First-principles data

* BaCaPb (P4/nmm, No. 129), (101)-oriented surface, 8.9 Å thin film: HSE06 ionization energy 3.70 eV
* CdInSbSe (R3m, No. 160), (11-20)-oriented surface, 11.2 Å thin film: HSE06 ionization energy 5.36 eV
* Cs2Tl3Cl5 (C2/m, No. 12), (010)-oriented surface, 4.6 Å thin film: optB88-vdW ionization energy 5.33 eV
* KCdSbCl6 (P312, No. 149), (11-20)-oriented surface, 3.4 Å thin film: N12 ionization energy 6.72 eV